Calculated properties

Crystal & Space group & Theory & Result & experiment \\
\hline
C$_{5}$H$_{12}$CuIN$_{2}$S & P$\bar{1}$ & hybrid DFT (HSE06) & electronic permittivity 3.06; refractive index 1.75; birefringence 0.214; reflectance below the gap 0.074; electronic polarisability 23.2 Å³ per formula unit & - \\
NaCHN$_{4}$·H$_{2}$O & Pmma & hybrid DFT (HSE06) & electronic permittivity 2.33; refractive index 1.53; birefringence 0.205; reflectance below the gap 0.043; electronic polarisability 7.35 Å³ per formula unit & - \\
Y$_{2}$MgF$_{8}$ & C2/m & hybrid DFT (HSE06) & electronic permittivity 2.19; refractive index 1.48; birefringence 0.033; reflectance below the gap 0.037; electronic polarisability 9.60 Å³ per formula unit & - \\
MgAu$_{2}$F$_{8}$ & P2$_{1}$/c & DFT (r2SCAN) & electronic permittivity 2.58; ionic permittivity 1.68; refractive index 1.61; birefringence 0.182; reflectance below the gap 0.054; electronic polarisability 12.6 Å³ per formula unit & - \\
Li$_{2}$Si$_{3}$O$_{7}$ & Pbcm & DFT (r2SCAN) & electronic permittivity 2.36; ionic permittivity 2.28; refractive index 1.54; birefringence 0.012; reflectance below the gap 0.045; electronic polarisability 10.7 Å³ per formula unit & - \\
Gd$_{3}$InO$_{6}$ & Cmc2$_{1}$ & r2SCAN and HSE06 & electronic permittivity 4.01; ionic permittivity 11.7; refractive index 2.00; birefringence 0.070; reflectance below the gap 0.111; electronic polarisability 17.2 Å³ per formula unit & - \\
SrCrVO$_{5}$ & C2/c & r2SCAN+U and HSE06 & electronic permittivity 4.23; ionic permittivity 7.14; refractive index 2.06; birefringence 0.137; reflectance below the gap 0.119; electronic polarisability 12.7 Å³ per formula unit & - \\
Ca$_{2}$ZrTiO$_{6}$ & P2$_{1}$/c & hybrid DFT (HSE06) & electronic permittivity 4.46; refractive index 2.11; birefringence 0.012; reflectance below the gap 0.128; electronic polarisability 15.4 Å³ per formula unit & - \\
SrZnF6 & P-1 & r2SCAN and HSE06 & electronic permittivity 3.07; ionic permittivity 8.85; refractive index 1.75; birefringence 0.714; reflectance below the gap 0.075; electronic polarisability 10.2 Å³ per formula unit & - \\
MgZnS2 & Cm & hybrid DFT (HSE06) & electronic permittivity 4.37; refractive index 2.09; birefringence 0.037; reflectance below the gap 0.124; electronic polarisability 10.7 Å³ per formula unit & - \\
CrTiWO6 & P42nm & r2SCAN+U and HSE06 & electronic permittivity 6.43; ionic permittivity 28.3; refractive index 2.54; birefringence 0.226; reflectance below the gap 0.189; electronic polarisability 14.7 Å³ per formula unit & - \\
GaIrS & Pmn2$_{1}$ & hybrid DFT (HSE06) & electronic permittivity 14.8; refractive index 3.84; birefringence 0.326; reflectance below the gap 0.345; electronic polarisability 9.58 Å³ per formula unit & - \\
Y$_{2}$Ag$_{5}$F$_{12}$ & C2/m & hybrid DFT (HSE06) & electronic permittivity 3.01; refractive index 1.73; birefringence 0.307; reflectance below the gap 0.072; electronic polarisability 28.6 Å³ per formula unit & - \\
Ca$_{4}$Mg[B$_{4}$O$_{6}$(OH)$_{6}$](CO$_{3}$)$_{2}$ & C2/m & hybrid DFT (HSE06) & electronic permittivity 2.66; refractive index 1.63; birefringence 0.065; reflectance below the gap 0.057; electronic polarisability 27.3 Å³ per formula unit & - \\
CdZnSeS & P3m1 & hybrid DFT (HSE06) & electronic permittivity 5.64; refractive index 2.37; birefringence 0.052; reflectance below the gap 0.166; electronic polarisability 13.9 Å³ per formula unit & - \\
HfSn$_{2}$F$_{8}$ & C2/m & r2SCAN and r2SCAN+rVV10 & electronic permittivity 2.77; ionic permittivity 10.0; refractive index 1.66; birefringence 0.058; reflectance below the gap 0.062; electronic polarisability 16.2 Å³ per formula unit & - \\
rock-salt PbTe & Fm$\bar{3}$m & hybrid DFT (HSE06) & electronic permittivity 22.1; refractive index 4.70; birefringence 0.000; reflectance below the gap 0.422; electronic polarisability 14.3 Å³ per formula unit & electronic permittivity = 32.6 (rock-salt), refractive index = 5.48 (at 18520 nm) \\
MnTaO$_{4}$ & P$\bar{1}$ & hybrid DFT (HSE06) & electronic permittivity 5.10; refractive index 2.26; birefringence 0.321; reflectance below the gap 0.149; electronic polarisability 9.14 Å³ per formula unit & - \\
CaB$_{3}$O$_{5}$(OH) & Pna2$_{1}$ & DFT (r2SCAN) & electronic permittivity 2.68; ionic permittivity 4.20; refractive index 1.64; birefringence 0.037; reflectance below the gap 0.058; electronic polarisability 8.81 Å³ per formula unit & CaB3O5(OH) (fabianite, P21/c): refractive index = 1.6375 (at 589 nm, middle principal value) \\
Mg$_{2}$HgCdSe$_{4}$ & I$\bar{4}$2m & r2SCAN and r2SCAN+rVV10 & electronic permittivity 5.85; ionic permittivity 4.24; refractive index 2.42; birefringence 0.040; reflectance below the gap 0.172; electronic polarisability 32.2 Å³ per formula unit & - \\
Be$_{2}$SnGeP$_{4}$ & I$\bar{4}$ & DFT (r2SCAN) & electronic permittivity 9.74; ionic permittivity 1.60; refractive index 3.12; birefringence 0.052; reflectance below the gap 0.265; electronic polarisability 26.6 Å³ per formula unit & - \\
Y$_{6}$UO$_{12}$ & R$\bar{3}$ & DFT (r2SCAN) & electronic permittivity 4.15; ionic permittivity 10.9; refractive index 2.04; birefringence 0.061; reflectance below the gap 0.116; electronic polarisability 32.7 Å³ per formula unit & - \\
Tl$_{3}$Co(NO$_{2}$)$_{6}$ & Fm$\bar{3}$ & r2SCAN+U & electronic permittivity 3.91; ionic permittivity 11.5; refractive index 1.98; birefringence 0.000; reflectance below the gap 0.108; electronic polarisability 36.1 Å³ per formula unit & - \\
Ca6Sn2NF & Fm-3m & hybrid DFT (HSE06) & electronic permittivity 12.5; refractive index 3.53; birefringence 0.000; reflectance below the gap 0.312; electronic polarisability 44.3 Å³ per formula unit & - \\